When SnGeSTe [R3m] (+3.38% shear strain between [1-100] and [0001]) is calculated with SCAN, the hole mass (harmonic mean over directions) is 0.105 m_e.

We ran r²SCAN on SrCaSn2O6 [Fm-3m, cubic] (remark: doubtful) and found that its hole mass (harmonic mean over directions) is 1.031 m_e.

When MgCdZn2O4 [Amm2, orthorhombic] (-0.75% uniaxial strain along [010]) is calculated with r2SCAN+D3(BJ), the hole mass (harmonic mean over directions) is 0.682 m_e, the energy relative to the unstrained cell is 0.250 meV/atom and the uniaxial stress, positive in tension is -0.721 GPa.

When BN [Fmm2, orthorhombic] (-2.4% uniaxial strain along [100]) is calculated with rVV10, the hole mass (harmonic mean over directions) is 0.925 m_e, the energy relative to the unstrained cell is 14.21 meV/atom and the uniaxial stress, positive in tension is -20.75 GPa.

We ran LDA on ordered Ge0.75Si0.25O2 [C2/m, monoclinic] (+2.25% uniaxial strain along [100]) and found that its hole mass (harmonic mean over directions) is 1.390 m_e.

We ran WC+SOC on ordered Sc0.5In0.5N [P4/mmm, tetragonal] (remark: doubtful) and found that its hole mass (harmonic mean over directions) is 0.530 m_e.

When ZnTa2O6 [P42/mnm, tetragonal] is calculated with PW91+U, the hole mass (harmonic mean over directions) is 1.882 m_e.

When CuCoOSe [R3m, rhombohedral] is calculated with GGA-PBE (remark: doubtful), the hole mass (harmonic mean over directions) is 3.731 m_e.

We ran GGA-PBEsol on Li2TaNbO6 [C2] (+3.6% uniaxial strain along [010], other dimensions held) and found that its hole mass (harmonic mean over directions) is 1.536 m_e, its energy relative to the unstrained cell is 9.417 meV/atom and its uniaxial stress, positive in tension is 7.488 GPa.

When ordered Al0.75In0.25N [Cm, monoclinic] (+0.75% uniaxial strain along [010]) is calculated with mBJ (remark: doubtful), the hole mass (harmonic mean over directions) is 1.256 m_e.

When ordered MgSe0.8Te0.2 [I-4m2, tetragonal] is calculated with GGA-PBEsol, the hole mass (harmonic mean over directions) is 0.701 m_e, the shear modulus (Hill average) is 14.10 GPa, the Young's modulus (Hill average) is 38.33 GPa, the elastic constant C11 is 69.64 GPa and the elastic constant C12 is 27.49 GPa.

When ordered Ge0.5Si0.5O2 [F-43m, cubic] is calculated with SCAN (remark: doubtful), the hole mass (harmonic mean over directions) is 1.679 m_e.

When LaLuO3 [P3m1] is calculated with GGA-PBE, the hole mass (harmonic mean over directions) is 1.175 m_e.

When ScTaO4 [I-4m2, tetragonal] (+3% uniaxial strain along [100]) is calculated with AM05, the hole mass (harmonic mean over directions) is 2.300 m_e, the energy relative to the unstrained cell is 11.24 meV/atom and the uniaxial stress, positive in tension is 8.997 GPa.

When ZnSnO2 [P4mm] is calculated with LDA, the hole mass (harmonic mean over directions) is 0.976 m_e.

When TiYAl2O6 [Imm2, orthorhombic] is calculated with GGA-PBE (remark: doubtful), the hole mass (harmonic mean over directions) is 3.617 m_e.

When ScN [F-43m, cubic] (on the lattice of GaN) is calculated with r²SCAN (remark: doubtful), the hole mass (harmonic mean over directions) is 1.349 m_e.

We ran GGA-PBEsol on Sc2GaN3 [P3m1, trigonal] and found that its hole mass (harmonic mean over directions) is 3.477 m_e.

We ran revPBE on TiSiO4 [Cmmm, orthorhombic] and found that its hole mass (harmonic mean over directions) is 1.911 m_e.

We ran GGA-PBEsol on clinopyroxene MgGeO3 [C2/c] and found that its hole mass (harmonic mean over directions) is 2.027 m_e.

When TlPbI3 [Cmcm, orthorhombic] (+4.5% shear strain between [001] and [100]) is calculated with LDA, the hole mass (harmonic mean over directions) is 0.772 m_e.

We ran GGA-PBEsol on Hf2GeSiO8 [I-4, tetragonal] (+3% uniaxial strain along [100]) and found that its hole mass (harmonic mean over directions) is 1.299 m_e, its energy relative to the unstrained cell is 8.360 meV/atom and its uniaxial stress, positive in tension is 9.210 GPa.

We ran mBJ on KScAg4O4 [I-4m2, tetragonal] and found that its hole mass (harmonic mean over directions) is 2.111 m_e.

We ran GGA-PBEsol on K4AgAuBi2 [C2/m] (+0.5% biaxial strain in the (100) plane) and found that its hole mass (harmonic mean over directions) is 1.146 m_e, its energy relative to the unstrained cell is 0.110 meV/atom and its mean in-plane stress, positive in tension is 0.122 GPa.